DFT results

Formula	Space group	Case	Functional	Remark	Result
SrGaP	Pnma	-	DFT (PBEsol)	-	polycrystalline shear modulus in the Voigt-Reuss-Hill approximation 34.64 GPa; VRH-averaged elastic modulus E 83.92 GPa; Poisson's ratio νH in the Hill approximation 0.211; polycrystalline longitudinal sound velocity 4.622 km s⁻¹; polycrystalline transverse sound velocity 2.796 km s⁻¹; ΘD (elastic) 321.1 K
Ra₂TeF₂	#139	-	r²SCAN+D3(BJ)-ATM	-	computed width of the largest electronic gap close to EF 2.929 eV; computed ε(lowest unoccupied) − ε(highest occupied) 2.929 eV
Co2Ni2Cu3	C2/m	-	BEEF-vdW	-	N(E) within ~0.4 eV of EF 0.906 states/eV per atom; electron spin polarization in an energy window around EF -62.19 %; largest local magnetic moment (spin contribution) 1.622 Bohr magnetons
Ni₄Ta₅P₄	#2	Al substituting for Ni, 1 in 8	hybrid DFT (HSE06)	-	N(E) within ~0.4 eV of EF 0.256 states/eV per atom
RuLuNaH₆	#216	neutral vacant Lu site, 36-atom cell, from the pure elements	DFT (PBEsol)	-	ΔEf 8.73 eV
La3In5	Cmcm	Sn substituting for In (site 3 of 3), 1 in 20	hybrid DFT (HSE06)	-	substitutional energy -0.52 eV
monazite-type lanthanum arsenate	#14	neutral vacant O site (site 4 of 4), 24-atom cell	hybrid DFT (HSE06)	-	computed width of the largest electronic gap close to EF 5.200 eV; computed ε(lowest unoccupied) − ε(highest occupied) 5.200 eV
HfNbTi2O8	Immm	neutral O vacancy (next to 1 Nb and 2 Ti), 36-atom cell, from the pure elements	r²SCAN+rVV10	doubtful: it includes the strain energy of another functional's geometry	ΔEf 6.29 eV
lithium manganate(V)	#31	F substituting for O (site 1 of 3), 6.25% F	DFT (PBEsol)	-	M_tot per cell 9 Bohr magnetons; largest local magnetic moment (spin contribution) 2.232 Bohr magnetons
ZnAg₂SiS₄	#7	In substituting for Zn, 1 in 4	DFT (LDA)	doubtful: the moment doesn't fit the electron count, so bands are partly filled on this k-mesh	M_tot per cell 0.830 Bohr magnetons; largest local magnetic moment (spin contribution) 0.328 Bohr magnetons
Bi₂Sc₂La₂P	#139	-	hybrid DFT (HSE06)	-	N(E) within ~0.2 eV of EF 0.647 states/eV per atom
Cu₃Na₃P₂Se₇S	#1	-	DFT (PBEsol)	-	formation enthalpy -0.43 eV per atom
ScHf3Ir12	P4/mmm	-	vdW-DF-cx	-	N(E) within ~0.4 eV of EF 0.839 states/eV per atom
Pt2Si	P31m	Sb substituting for Pt (11-fold site), 1 in 18	PET-OMat-S (machine-learned potential)	-	substitutional energy 1.78 eV
VMoNb₂S₈	#25	-	rVV10	-	cell parameter a 3.307 Å; length of lattice vector b 12.21 Å; cell parameter along the c axis 5.723 Å
AlPt₅	#65	(010) face, 5.8 Å film	hybrid DFT (HSE06)	-	N(E) within ~0.2 eV of EF 0.457 states/eV per atom
Ba4PdAg3	Pmm2	Au substituting for Pd, 1 in 4	hybrid DFT (HSE06)	-	N(E) within ~0.4 eV of EF 0.604 states/eV per atom
NaICl2	P63/mmc	(11-20) surface, 10.9 Å film	HSEsol	-	valence band maximum below the vacuum level 6.66 eV
PdZrSb	#62	(001) face, 4.0 Å film	hybrid DFT (HSE06)	doubtful: it includes the strain energy of another functional's geometry	surface energy γ 1.57 J m⁻²
Ni₂CoSi₃	#123	-	DFT (r2SCAN)	-	computed band-gap energy 0.00 eV
RuAgSn4	Fmmm	-	DFT (r2SCAN)	-	cell parameter a 9.459 Å; length of lattice vector b 9.478 Å; cell parameter along the c axis 11.46 Å
NiAu	P4/nmm	(001) surface, 6.9 Å film	hybrid DFT (HSE06)	-	N(E) within ~0.2 eV of EF 0.277 states/eV per atom; electron spin polarization in an energy window around EF -21.50 %; largest local magnetic moment (spin contribution) 0.833 Bohr magnetons
AgHfGe₂	#129	-	DFT (r2SCAN)	-	cell parameter a 3.840 Å; cell parameter along the c axis 9.587 Å; calculated density 10.14 g/cm^3; average nearest-neighbor distance ⟨dNN⟩ 2.746 Å; average distance d_avg from Ag to the 8 nearest atoms 2.734 Å
AuKSe	#63	(010) face, 16.3 Å film	hybrid DFT (HSE06)	-	conduction band minimum below the vacuum level 2.19 eV